Simulation summary

Formula & Space group & System & Functional & Result \\
\hline
Bi$_2$Se$_3$O$_{10}$ & C2/c & As atom occupying an O lattice site & the study of a defect (r²SCAN, against HSE06's band edges) & defect's formation energy in mid-gap, under the growth that favours it 6.21 eV \\
BeZnSn2As4 & I-4 & Li on Zn's site & the study of a defect (r²SCAN, against HSE06's band edges) & defect's formation energy in mid-gap, under the growth that favours it 0.23 eV; defect's formation energy in mid-gap on its cheapest site, under the growth that favours it 0.23 eV \\
Si$_2$Se & Cmcm & interstitial Ni & the study of a defect (r²SCAN+rVV10, against HSE06's band edges) & defect's formation energy in mid-gap, under the growth that favours it 1.63 eV; interstitial's formation energy in mid-gap, from its element 0.54 eV \\
chalcopyrite SnCdSb$_2$ & - & interstitial Zn & the study of a defect (r²SCAN+rVV10, against HSE06's band edges) & defect's formation energy in mid-gap, under the growth that favours it 1.52 eV; interstitial's formation energy in mid-gap, from its element 1.29 eV \\
ordered CdSe$_{0.8}$S$_{0.2}$ & P3m1 & Sb atom occupying a Se lattice site & the study of a defect (r²SCAN+rVV10, against HSE06's band edges) & defect's formation energy in mid-gap, under the growth that favours it 1.30 eV \\
Zr3N4 & Pnma & interstitial Be & the study of a defect (r²SCAN, against HSE06's band edges) & defect's formation energy in mid-gap, under the growth that favours it 0.70 eV; interstitial's formation energy in mid-gap, from its element -0.81 eV \\
orthorhombic perovskite TiCaO$_3$ & - & Na atom occupying a Ca lattice site & the study of a defect (r²SCAN, against HSE06's band edges) & defect's formation energy in mid-gap, under the growth that favours it 0.31 eV; defect's formation energy in mid-gap on its cheapest site, under the growth that favours it 0.31 eV \\
SnZnAsP & I2$_1$2$_1$2$_1$ & interstitial S & the study of a defect (r²SCAN, against HSE06's band edges) & defect's formation energy in mid-gap, under the growth that favours it 2.35 eV; interstitial's formation energy in mid-gap, from its element 1.23 eV \\
In$_3$BiS$_4$ & Cc & interstitial F & the study of a defect (r²SCAN+rVV10, against HSE06's band edges) & defect's formation energy in mid-gap, under the growth that favours it -0.09 eV; interstitial's formation energy in mid-gap, from its element -3.75 eV \\
Ti$_3$Sr$_4$O$_{10}$ & I4/mmm & Lu atom occupying a Ti lattice site & the study of a defect (r²SCAN, against HSE06's band edges, with one trapped carrier's self-interaction removed) & defect's formation energy in mid-gap, under the growth that favours it 1.10 eV \\
Bi4O4Se3 & Amm2 & Lu on Bi's site & the study of a defect (r²SCAN, against HSE06's band edges) & defect's formation energy in mid-gap, under the growth that favours it 0.60 eV \\
ZrTaN3 & Pnma & Sb on Zr's site & the study of a defect (r²SCAN, against HSE06's band edges) & defect's formation energy in mid-gap, under the growth that favours it 3.78 eV; defect's formation energy in mid-gap on its cheapest site, under the growth that favours it 3.78 eV \\
CdAg$_2$SiTeSe$_3$ & Cm & interstitial N & the study of a defect (r²SCAN+rVV10, against HSE06's band edges) & defect's formation energy in mid-gap, under the growth that favours it 3.30 eV; interstitial's formation energy in mid-gap, from its element 1.72 eV \\
minium (Pb$_3$O$_4$) & - & interstitial Ga & the study of a defect (r²SCAN, against HSE06's band edges) & defect's formation energy in mid-gap, under the growth that favours it 3.85 eV; interstitial's formation energy in mid-gap, from its element -0.35 eV \\
Bi$_4$GeSe$_7$ & P$\bar{3}$m1 & interstitial Fe & the study of a defect (r²SCAN+rVV10, against HSE06's band edges) & defect's formation energy in mid-gap, under the growth that favours it 0.62 eV; interstitial's formation energy in mid-gap, from its element 0.34 eV \\
WZn$_3$N$_4$ & Pmn2$_1$ & Ge atom occupying a N lattice site & the study of a defect (r²SCAN, against HSE06's band edges) & defect's formation energy in mid-gap, under the growth that favours it 3.82 eV; defect's formation energy in mid-gap on its cheapest site, under the growth that favours it 3.82 eV \\
olivine Mg$_2$SiO$_4$ & - & O-on-Mg antisite defect & the study of a defect (r²SCAN, against HSE06's band edges) & defect's formation energy in mid-gap, under the growth that favours it 5.51 eV \\
wurtzite-derived TiZnN$_2$ & - & Mg atom occupying a Ti lattice site & the study of a defect (r²SCAN, against HSE06's band edges) & defect's formation energy in mid-gap, under the growth that favours it 2.04 eV \\
ZnIn4P4S & R3m & interstitial Co & the study of a defect (r²SCAN, against HSE06's band edges) & defect's formation energy in mid-gap, under the growth that favours it 1.72 eV; interstitial's formation energy in mid-gap, from its element 1.42 eV \\
Hf(CN2)2 & Pbcn & Sc on Hf's site & the study of a defect (r²SCAN, against HSE06's band edges, with one trapped carrier's self-interaction removed) & defect's formation energy in mid-gap, under the growth that favours it 0.79 eV \\
rhombohedral perovskite AlBiO$_3$ & - & Ga atom occupying a Bi lattice site & the study of a defect (r²SCAN, against HSE06's band edges) & defect's formation energy in mid-gap, under the growth that favours it 2.39 eV \\
ordered Sc$_{0.25}$Al$_{0.75}$N & Cm & interstitial C & the study of a defect (r²SCAN, against HSE06's band edges) & defect's formation energy in mid-gap, under the growth that favours it 4.54 eV; interstitial's formation energy in mid-gap, from its element 4.54 eV \\
Ti$_4$Sr$_3$BaO$_{12}$ & I4mm & interstitial Na & the study of a defect (r²SCAN, against HSE06's band edges) & defect's formation energy in mid-gap, under the growth that favours it 1.36 eV; interstitial's formation energy in mid-gap, from its element 1.36 eV \\
Bi$_4$As$_2$Se$_3$ & P$\bar{3}$m1 & interstitial C & the study of a defect (r²SCAN+rVV10, against HSE06's band edges) & defect's formation energy in mid-gap, under the growth that favours it 3.26 eV; interstitial's formation energy in mid-gap, from its element 3.26 eV \\
In$_2$ZnAg$_2$S$_5$ & Cm & Bi atom occupying a S lattice site & the study of a defect (r²SCAN, against HSE06's band edges) & defect's formation energy in mid-gap, under the growth that favours it 1.55 eV \\
Ti$_2$Ca$_3$O$_7$ & Cmc2$_1$ & Na atom occupying a Ca lattice site & the study of a defect (r²SCAN, against HSE06's band edges) & defect's formation energy in mid-gap, under the growth that favours it 0.27 eV \\
Mg2PN3 & Cmc21 & Ge on P's site & the study of a defect (r²SCAN, against HSE06's band edges, with one trapped carrier's self-interaction removed) & defect's formation energy in mid-gap, under the growth that favours it 0.24 eV \\
SnMg$_2$GeP$_4$ & I$\bar{4}$ & Ti atom occupying a Sn lattice site & the study of a defect (r²SCAN, against HSE06's band edges) & defect's formation energy in mid-gap, under the growth that favours it 1.50 eV; defect's formation energy in mid-gap on its cheapest site, under the growth that favours it 1.50 eV \\
zincblende CdS & F$\bar{4}$3m & interstitial H & the study of a defect (r²SCAN, against HSE06's band edges) & defect's formation energy in mid-gap, under the growth that favours it 1.21 eV \\
Ag6SiO4(SO4) & I41/amd & interstitial Si & the study of a defect (r²SCAN, against HSE06's band edges) & defect's formation energy in mid-gap, under the growth that favours it 7.49 eV; interstitial's formation energy in mid-gap, from its element -0.61 eV \\
ilmenite SnMgO$_3$ & - & Rh atom occupying a Sn lattice site & the study of a defect (r²SCAN, against HSE06's band edges) & defect's formation energy in mid-gap, under the growth that favours it 0.68 eV \\
zinc-blende MgSe & F-43m & Al on Mg's site & the study of a defect (r²SCAN+rVV10, against HSE06's band edges, with one trapped carrier's self-interaction removed) & defect's formation energy in mid-gap, under the growth that favours it -0.34 eV \\